TASK predicts that H interstitial near the GeO₂–Ge(001) interface (4.2 Å from interface 1 into the Ge, q = +1: bonded to 2 Ge, q = -1: bonded to 1 Ge) (remark: one site in one model; its rebonding leaves an atom further out short of a bond; the same calculation in HSE06 missed its lab check) has an energy of the +1/-1 charge transition level above the valence-band maximum of germanium of 0.28 eV.
HSE06 predicts that a near-interface Ge dangling bond backed by three Ge, Al₂O₃ on Ge(001) (0.3 Å deep in Ge, interface 1, top Al₂O₃/Ge(001) interface) (remark: one site in one model; one charge is only metastable; includes a wider rearrangement of the stack; this method failed its lab check on Si and SiC) has an energy of the +1/-1 charge transition level above the valence-band maximum of germanium of 0.88 eV.
HSE06 predicts that a Si dangling bond (backed by two O and one Ge) near the interface of SiO2 on Ge(001) (at a depth of 1.1 Å in amorphous SiO₂ from interface 2) (remark: one site in one model; one charge is only metastable; this method missed its lab check) has an energy of the +1/-1 charge transition level above the valence-band maximum of germanium of 1.07 eV.